{"compound": "orthorhombic calcium copper zinc silicide Ca2CuZn4Si3", "space_group": "#21", "system": "Sn(Si) defect (4-fold site), 1/9 substitution", "method": "BEEF-vdW", "density of states N(E) averaged over approximately EF ± 0.4 eV [states/eV per atom]": 0.275}
{"compound": "rhombohedral Mg2Sc2Ag3 intermetallic", "space_group": "#166", "method": "r²SCAN+SOC", "density of states N(E) averaged over approximately EF ± 0.4 eV [states/eV per atom]": 0.554}
{"compound": "AlB2-type ZrB2", "system": "Cu(Zr) defect, dopant: Cu, 25%", "method": "DFT-LDA", "density of states N(E) averaged over approximately EF ± 0.4 eV [states/eV per atom]": 0.259}
{"compound": "Ti5Si2N3", "space_group": "Immm", "method": "r²SCAN", "density of states N(E) averaged over approximately EF ± 0.4 eV [states/eV per atom]": 0.610, "highest phonon frequency at q = 0 for the cell used in the calculation [1/cm]": 681.0}
{"compound": "orthorhombic La5Ru2Sn intermetallic", "space_group": "#69", "system": "Y(La) defect (4-fold site), 1/20 substitution", "method": "HSE12s", "density of states N(E) averaged over approximately EF ± 0.4 eV [states/eV per atom]": 0.766}
{"compound": "cubic Laves phase TaCr2", "method": "HSE", "density of states N(E) averaged over approximately EF ± 0.4 eV [states/eV per atom]": 0.649}
{"compound": "orthorhombic Mg2InBi intermetallic", "space_group": "#59", "system": "Hg(In) defect, 1/8 substitution", "method": "N12", "density of states N(E) averaged over approximately EF ± 0.4 eV [states/eV per atom]": 0.443}
{"compound": "Ti2TaAlC2", "space_group": "P-3m1", "system": "P substituting for C (next to 3 Ta and 3 Ti), 1 in 16", "method": "HSE", "density of states N(E) averaged over approximately EF ± 0.4 eV [states/eV per atom]": 0.266}
{"compound": "triclinic Ta7Nb7V7C12P2", "space_group": "#1", "system": "middle dopant pair", "method": "HSE12s+SOC", "density of states N(E) averaged over approximately EF ± 0.4 eV [states/eV per atom]": 0.389}
{"compound": "rhombohedral magnesium selenide MgSe2", "space_group": "#166", "system": "Mg(Se) (q = 0) defect, 24-atom supercell", "method": "GGA-PBEsol", "density of states N(E) averaged over approximately EF ± 0.4 eV [states/eV per atom]": 0.170}
{"compound": "tetragonal AuAgIn intermetallic", "space_group": "#107", "system": "Ag(Au) (q = 0) defect, 27-atom supercell", "method": "HSE", "density of states N(E) averaged over approximately EF ± 0.4 eV [states/eV per atom]": 0.286}
{"compound": "TiMoSe3Te", "space_group": "P3m1", "system": "As substituting for Se (site 2 of 3), 1 in 12", "method": "DFT-LDA", "density of states N(E) averaged over approximately EF ± 0.4 eV [states/eV per atom]": 0.504}
{"compound": "monoclinic YScPt2 intermetallic", "space_group": "#11", "method": "r²SCAN+rVV10", "density of states N(E) averaged over approximately EF ± 0.4 eV [states/eV per atom]": 0.502}
{"compound": "La2NTe", "space_group": "Cccm", "system": "neutral N vacancy, 32-atom cell", "method": "HSE", "density of states N(E) averaged over approximately EF ± 0.4 eV [states/eV per atom]": 0.474}
{"compound": "orthorhombic tantalum iridium carbide Ta4IrC2", "space_group": "#63", "system": "V(Ta) (q = 0) defect (4-fold site), 42-atom supercell", "method": "r²SCAN", "density of states N(E) averaged over approximately EF ± 0.4 eV [states/eV per atom]": 0.459}
{"compound": "PtPdAgGa", "space_group": "P4mm", "system": "neutral Pt-on-Pd antisite, 32-atom cell", "method": "r²SCAN", "density of states N(E) averaged over approximately EF ± 0.4 eV [states/eV per atom]": 0.249}
{"compound": "Rh", "space_group": "Fm-3m", "system": "Co substituting for Rh, 1 in 27", "method": "DFT-LDA", "density of states N(E) averaged over approximately EF ± 0.4 eV [states/eV per atom]": 1.449, "spin polarization P close to the Fermi level [%]": 1.35, "total magnetization of the cell [μ_B]": 1.631, "largest atomic spin magnetic moment [μ_B]": 1.140}
{"compound": "Lu3NiAl3Ge2", "space_group": "P-62m", "method": "r²SCAN", "density of states N(E) averaged over approximately EF ± 0.4 eV [states/eV per atom]": 0.401}
{"compound": "Ba2Ti6O13", "space_group": "C2/m", "method": "HSE", "density of states N(E) averaged over approximately EF ± 0.4 eV [states/eV per atom]": 0.086}
{"compound": "Ag11AuAlSn3", "space_group": "P4/mmm", "method": "GGA-PBEsol", "remark": "doubtful", "density of states N(E) averaged over approximately EF ± 0.4 eV [states/eV per atom]": 0.273}
{"compound": "Ba2Pd6BAs", "space_group": "C2/m", "method": "r²SCAN+SOC", "density of states N(E) averaged over approximately EF ± 0.4 eV [states/eV per atom]": 0.483}
{"compound": "cubic V6MoFe intermetallic", "space_group": "#200", "method": "TASK", "density of states N(E) averaged over approximately EF ± 0.4 eV [states/eV per atom]": 0.975}
{"compound": "monoclinic Ca3Pd2Au7 intermetallic", "space_group": "#12", "system": "Sr(Ca) defect (20-fold site), 1/9 substitution", "method": "HSE", "density of states N(E) averaged over approximately EF ± 0.4 eV [states/eV per atom]": 0.297}
{"compound": "Ti2CN", "space_group": "P-1", "system": "P substituting for C (site 1 of 2), 1 in 6", "method": "HSE12s", "density of states N(E) averaged over approximately EF ± 0.4 eV [states/eV per atom]": 0.267}